orthorhombic Ru2Si in Pnma, #62, freestanding 0.79-nm-diameter nanowire oriented along the [010] direction, 15 atoms per repeat, as Ru10Si5
functional: DFT (r2SCAN)
remark: magnetic here, unlike the bulk, perhaps spuriously
mean change in bond length after relaxation, relative to the as-cut structure: -2.4 %
maximum internuclear distance across the wire: 7.3 Å

TiSi in Pnma, free-standing 1.36 nm diameter [010] nanowire, 36 atoms per repeat, as Ti18Si18
functional: DFT (r2SCAN)
remark: magnetic here, unlike the bulk, perhaps spuriously
mean change in bond length after relaxation, relative to the as-cut structure: -0.1 %
maximum internuclear distance across the wire: 13.4 Å

tetragonal TaP in I41md, #109, freestanding 2.05-nm-diameter nanowire oriented along the [100] direction, 70 atoms per repeat, as Ta35P35
functional: DFT (r2SCAN)
remark: partly reconstructed from the ideal cut; magnetic here, unlike the bulk, perhaps spuriously
mean change in bond length after relaxation, relative to the as-cut structure: -0.3 %
maximum internuclear distance across the wire: 19.4 Å

cubic PtAl2 in Fm-3m, #225, freestanding 1.05-nm-diameter nanowire oriented along the [110] direction, 21 atoms per repeat, as Al14Pt7
functional: DFT (r2SCAN)
remark: partly reconstructed from the ideal cut
mean change in bond length after relaxation, relative to the as-cut structure: -2.2 %
maximum internuclear distance across the wire: 8.1 Å

cubic OsAl in Pm-3m, #221, freestanding 0.96-nm-diameter nanowire oriented along the [111] direction, 28 atoms per repeat, as Al14Os14
functional: DFT (r2SCAN)
remark: magnetic here, unlike the bulk, perhaps spuriously
mean change in bond length after relaxation, relative to the as-cut structure: -0.7 %
maximum internuclear distance across the wire: 8.8 Å

tetragonal Pt2Si in I4/mmm, #139, freestanding 0.65-nm-diameter nanowire oriented along the [110] direction, 12 atoms per repeat, as Pt8Si4
functional: DFT (r2SCAN)
remark: partly reconstructed from the ideal cut
mean change in bond length after relaxation, relative to the as-cut structure: -0.2 %
maximum internuclear distance across the wire: 4.5 Å